Simulation summary

PBEsol-1/2 run on K2SrSi4 (P213) finished: difference between the minimum direct gap and the fundamental gap in PBEsol-1/2 = 0.06 eV
r2SCAN+rVV10 run on AgBi2TaS6 (P21) finished: density = 6.37 g/cm³, atomization energy per atom = 4.10 eV atom⁻¹
r2SCAN+rVV10 run on orthorhombic ZrScAg3Te5 (Pnma, #62) finished: calculated direct band gap = 0.39 eV
r2SCAN+DMFT at 600 K with a fixed double counting run on tetragonal Al2Fe2Mn6Nb2TaZr2 (I-4, #82), double counting: fixed, bands: r2scan, kelvin: 600 finished: magnetic-ion character at the poorer band edge in DMFT, set to 0 if gapless or if a wide band determines the gap = 0.00 %
DFT-r2SCAN run on tetragonal VTi2CN2 (I4/mmm, #139), non-spin-polarized finished: modulus of rigidity = 207 GPa, elastic modulus = 504 GPa
r2SCAN+rVV10 run on CaGa2BiAs (P21/m) finished: B0 = 52 GPa
DFT-r2SCAN run on tetragonal BeCN2 (I-4m2, #119) finished: B0 = 126 GPa
r2SCAN with spin-orbit coupling run on Ba3BiAs (Pnma) finished: signed inversion gap at the r2SCAN level (positive if normal, negative if inverted) = 0.87 eV
r2SCAN+rVV10 run on GdNbSiN4 (P21/c) (remark: the magnetic order is undecided) finished: maximum local magnetic moment = 6.86 μB, saturation magnetisation μ_0M_s = 0.97 T, magnetic energy difference ΔE = E_other − EFM (lowest-energy other order) = 0.0 meV per magnetic atom
r2SCAN+rVV10 run on ZrCoNi2P (Pmm2), no spin finished: density = 7.77 g/cm³, atomization energy per atom = 5.48 eV atom⁻¹, D(EF) = 1.225 per eV per atom
DFT-HSE06 run on Mo8O21 (C2) finished: calculated direct band gap = 0.99 eV, density = 4.23 g/cm³
DFT-r2SCAN run on tetragonal OsFeMn2 (P4/mmm, #123), (110)-oriented surface finished: surface energy σ = 2.45 J/m2
DFT-HSE06 run on Cu2CdMn3O8 (P4332) finished: calculated band gap Eg = 1.17 eV
r2SCAN+U run on HfWO4 (Pmc21) finished: calculated band gap Eg = 0.77 eV
r2SCAN+U run on rhombohedral VTiO3 (R-3, #148) finished: modulus of rigidity = 89 GPa, elastic modulus = 231 GPa
r2SCAN+U run on hexagonal V3Mg2O8 (P6_3mc, #186) finished: energy gain of the most stable altermagnetic configuration over the lowest non-altermagnetic one = -0.7 meV per magnetic atom
DFT-r2SCAN run on orthorhombic Fe2MgY (Pmma, #51) finished: atomic volume = 19.1 A^3/atom
r2SCAN+rVV10 run on Hg2ZnO3 (Pc) finished: density = 9.97 g/cm³, E_hull (compound itself excluded from the hull) = 22 meV per atom, atomization energy per atom = 2.78 eV atom⁻¹
DFT-HSE06 run on In13P11S3 (P3) finished: calculated direct band gap = 1.09 eV
DFT-r2SCAN run on rhombohedral trizinc diborate (R-3c, #167) finished: B0 = 116 GPa
r2SCAN+rVV10 run on hexagonal NdFrPo2 (P6_3/mmc, #194) finished: density = 7.34 g/cm³
DFT-r2SCAN run on orthorhombic PrCs3N2 (Pbcn, #60), non-spin-polarized finished: atomic volume = 29.8 A^3/atom
r2SCAN+rVV10 run on rhombohedral Mn4NbZr (R3m, #160) finished: magnetization M = 0.76 μB per atom
DFT-r2SCAN run on tetragonal Fe3Mg5H20 (I-4m2, #119) finished: magnetization M = 0.00 μB per atom
DFT-r2SCAN run on tetragonal BaRb2I4 (I-42d, #122) finished: atomic volume = 45.0 A^3/atom
DFT-r2SCAN run on monoclinic Li3GeS2 (P2/m, #10), (11-1)-oriented surface finished: surface energy σ = 0.46 J/m2
AMSET (on r2SCAN's bands) run on monoclinic Pt2K4Rb5C4I5 (C2/m, #12), light: sun, lifetime: 1, gap: HSE06, bands: semilocal finished: electron mobility in the cell = 13.9 cm²/(V s), hole mobility in the cell = 3.6 cm²/(V s)
r2SCAN+U run on thortveitite-type copper diarsenate finished: ΔHf = -1.20 eV atom⁻¹
DFT-r2SCAN run on K2Na3B3 (P-4m2) finished: atomic volume = 31.9 A^3/atom
DFT-r2SCAN run on monoclinic CuVSi2 (C2, #5) (remark: the magnetic order is undecided) finished: maximum local magnetic moment = 0.72 μB, saturation magnetisation μ_0M_s = 0.06 T, magnitude of the spin polarization at the Fermi level = 12 %
r2SCAN+rVV10 run on trigonal Mn2SrP2 (P-3m1, #164) finished: calculated band gap Eg = 0.12 eV
r2SCAN+rVV10 run on orthorhombic TiPbO4 (P2_12_12, #18) finished: atomic volume = 11.8 A^3/atom